[HSE06] alpha-CdCs₂I₄, Ca replacing Cd (Ca_Cd), 1 in 4: calculated widest gap near the Fermi level = 4.036 eV, calculated gap between filled and empty levels = 4.036 eV
[PBEsol] La₂Sb(100) surface (I4/mmm), 9.1 Å film: work function = 2.87 eV